Simulation summary

With r2SCAN+rVV10, we obtain for the reaction Hf* + F* + Si(CH3)3(OCH3)(g) → Hf(OCH3)* + SiF(CH3)3(g) at a top Hf atom (originally bonded to 6 F) on HfF4 (amorphous) (cell area 1.39 nm²) (remark: not checked against measurements; one site of one small amorphous model) a reaction energy of ligand uptake of -0.52 eV.
Calculations on the reaction Al(Me2amd)* + H(Me2amd)(g) → Al(Me2amd)2* + H* (on O) (Me2amd = N,N'-dimethylacetamidinate) at a top Al atom (originally bonded to 3 O) on clean (0001)-oriented α-Al2O3 slab (cell area 1.37 nm²) with rev-vdW-DF2//r2SCAN+rVV10 (remark: not checked against measurements; a state may be metastable) yield a reaction energy of ligand uptake of -2.62 eV.
Calculations on the reaction Ga(HCOO)2* + F* + HCOOH(g) → Ga(HCOO)3* + HF(g) at a top Ga atom (originally bonded to 5 F) on GaF3(01-12), fivefold site (cell area 2.01 nm²) with r2SCAN+rVV10 (remark: not checked against measurements; a state may be metastable) yield a reaction energy of ligand uptake of 0.29 eV.
With HSE06-D3(BJ)//r2SCAN+rVV10, we obtain for the reaction Zn* + Hhfac(g) → Zn(hfac)* + H* (on O) at a top Zn atom (originally bonded to 3 O) on clean wurtzite ZnO(10-10) surface (cell area 1.34 nm²) (remark: not checked against measurements) a reaction energy of ligand uptake of -2.46 eV.
Calculations on the reaction Ga* + PMe3(g) → Ga(PMe3)* at a top Ga atom (originally bonded to 3 F and 2 O) on fluorinated β-Ga2O3(010) with 11.6 F/nm² (cell area 1.37 nm²) with ωB97M-V//r2SCAN+rVV10 (remark: not checked against measurements; the surface is metastable, as it has a lower form) yield a reaction energy of ligand uptake of -2.39 eV.
Calculations on the reaction Cu* + NMe3(g) → Cu(NMe3)* at a top Cu atom (originally bonded to 4 Cl) on CuCl2(001) (1.67 nm² cell) with r2SCAN+rVV10 (remark: not checked against measurements; a lower magnetic state may exist; a state may be metastable) yield a reaction energy of ligand uptake of -0.42 eV.
With ωB97M-V//r2SCAN+rVV10, we obtain for the reaction AlH* + F* + H2(g) → AlH2* + HF(g) at a top Al atom (originally bonded to 4 F and 2 O) on amorphous AlOF (in a rebuilt form of the surface, 1.39 nm² cell) (remark: not checked against measurements; a state may be metastable; one site of one small amorphous model) a reaction energy of ligand uptake of 2.15 eV.
With r2SCAN+rVV10, we obtain for the reaction Co(CH3COO)* + CH3COOH(g) → Co(CH3COO)2* + 0.5 H2(g) at the added Co atom (originally bonded to 3 Co) on (0001) surface of cobalt with one adatom (cell area 1.31 nm²) (remark: not checked against measurements) a reaction energy of ligand uptake of -1.66 eV.
Calculations on the reaction Li* + F* + HNMe2(g) → Li(NMe2)* + HF(g) at a top Li atom (originally bonded to 5 F) on (100) LiF surface (cell area 1.18 nm²) with ωB97M-V//r2SCAN+rVV10 (remark: not checked against measurements) yield a reaction energy of ligand uptake of 2.94 eV.
Calculations on the reaction Hf(hfac)2* + Hhfac(g) → Hf(hfac)3* + H* (on O) at a top Hf atom (originally bonded to 6 O) on clean (-111)-oriented slab of monoclinic HfO2 (cell area 1.31 nm²) with r2SCAN+rVV10 (remark: not checked against measurements; a state may be metastable; crowded by its periodic images; the last uptake includes an O atom's return to its site) yield a reaction energy of ligand uptake of -0.01 eV.
Calculations on the reaction Zr* + CF3COOH(g) → Zr(CF3COO)* + H* (on O) at a top Zr atom (originally bonded to 6 O) on clean (-111)-oriented slab of monoclinic ZrO2 (cell area 1.33 nm²) with RPBE//r2SCAN+rVV10 (remark: not checked against measurements) yield a reaction energy of ligand uptake of -1.55 eV.
Calculations on the reaction In(C2H5)2* + F* + C2H6(g) → In(C2H5)3* + HF(g) at a top In atom (originally bonded to 3 O and 3 F) on fluorinated bixbyite In2O3(111), F areal density 3.4 × 10¹⁴ cm⁻² (cell area 1.78 nm²) with RPBE//r2SCAN+rVV10 (remark: not checked against measurements; a state may be metastable) yield a reaction energy of ligand uptake of 2.92 eV.
Calculations on the reaction HfCl2* + F* + SiCl4(g) → HfCl3* + SiFCl3(g) at the added Hf atom (originally bonded to 6 F) on HfF4(100) with one added HfF4 unit (1.52 nm² cell) with HSE06-D3(BJ)//r2SCAN+rVV10 (remark: not checked against measurements) yield a reaction energy of ligand uptake of -0.41 eV.
Calculations on the reaction Ti(hfac)3* + Hhfac(g) → Ti(hfac)4* + H* (on O) at a top Ti atom (originally bonded to 5 O) on bare rutile TiO2(110) (1.15 nm² cell) with r2SCAN+rVV10 (remark: not checked against measurements; a state may be metastable; crowded by its periodic images; sensitive to the slab's thickness) yield a reaction energy of ligand uptake of -0.49 eV.
Calculations on the reaction Ni(NMe3)* + NMe3(g) → Ni(NMe3)2* at a top Ni atom (originally bonded to 5 Cl) on (10-14) NiCl2 surface (cell area 1.44 nm²) with rev-vdW-DF2//r2SCAN+rVV10 (remark: not checked against measurements) yield a reaction energy of ligand uptake of 0.23 eV.
Calculations on the reaction Si* + Hdmae(g) → Si(dmae)* + H* (on O) (dmae = 2-dimethylaminoethoxide) at a top Si atom (originally bonded to 4 O) on amorphous SiO2 with 1.4 free OH per nm² (1.45 nm² cell) with r2SCAN+rVV10 (remark: not checked against measurements; one patch of a glass that a learned potential made; the site is in a strained three-membered ring; the surface is metastable, as it has a lower form) yield a reaction energy of ligand uptake of -3.11 eV.
Calculations on the reaction Hf(NMe2)3* + F* + Ga(NMe2)3(g) → Hf(NMe2)4* + GaF(NMe2)2(g) at a top Hf atom (originally bonded to 5 F and 1 O) on a-HfO2 with 6.7 F/nm² (cell area 1.19 nm²) with RPBE//r2SCAN+rVV10 (remark: not checked against measurements; a state may be metastable; one patch of a glass that a learned potential made; the surface is metastable, as it has a lower form) yield a reaction energy of ligand uptake of 1.18 eV.
Calculations on the reaction In* + F* + Sn(acac)2(g) → In(acac)* + SnF(acac)(g) at a top In atom (originally bonded to 6 F) on (01-12) InF3 surface (cell area 1.17 nm²) with rev-vdW-DF2//r2SCAN+rVV10 (remark: not checked against measurements) yield a reaction energy of ligand uptake of -0.58 eV.
With rev-vdW-DF2//r2SCAN+rVV10, we obtain for the reaction Rh(acac)* + Hacac(g) → Rh(acac)2* + 0.5 H2(g) at the added Rh atom (originally bonded to 3 Rh) on (111) surface of rhodium with one adatom (cell area 1.55 nm²) (remark: not checked against measurements; its electronic state is in doubt; r2SCAN+rVV10's magnetism here may be an artefact) a reaction energy of ligand uptake of -1.85 eV.
With r2SCAN+rVV10, we obtain for the reaction AlI* + F* + SiI4(g) → AlI2* + SiFI3(g) at the added Al atom (originally bonded to 5 F) on α-AlF3(01-12) with one added AlF3 unit (1.92 nm² cell) (remark: not checked against measurements; a state may be metastable) a reaction energy of ligand uptake of 0.06 eV.
With RPBE//r2SCAN+rVV10, we obtain for the reaction Zn(acac)* + F* + Hacac(g) → Zn(acac)2* + HF(g) at a top Zn atom (originally bonded to 5 F) on (110) ZnF2 surface (cell area 1.65 nm²) (remark: not checked against measurements; a state may be metastable; crowded by its periodic images) a reaction energy of ligand uptake of 1.82 eV.
With HSE06-D3(BJ)//r2SCAN+rVV10, we obtain for the reaction LaH2* + F* + SiH4(g) → LaH3* + SiH3F(g) at a top La atom (originally bonded to 9 F) on (0001) LaF3 surface (cell area 1.33 nm²) (remark: not checked against measurements) a reaction energy of ligand uptake of 1.11 eV.
With RPBE//r2SCAN+rVV10, we obtain for the reaction Y* + Htfac(g) → Y(tfac)* + H* (on O) (tfac = trifluoroacetylacetonate) at a top Y atom (originally bonded to 5 O) on clean (111) surface of bixbyite Y2O3 (cell area 1.94 nm²) (remark: not checked against measurements; a state may be metastable) a reaction energy of ligand uptake of -1.52 eV.
With rev-vdW-DF2//r2SCAN+rVV10, we obtain for the reaction Zr(Me2amd)2* + F* + H(Me2amd)(g) → Zr(Me2amd)3* + HF(g) (Me2amd = N,N'-dimethylacetamidinate) at the added Zr atom (originally bonded to 6 F) on β-ZrF4(100) with one added ZrF4 unit (1.54 nm² cell) (remark: not checked against measurements; a state may be metastable) a reaction energy of ligand uptake of 0.84 eV.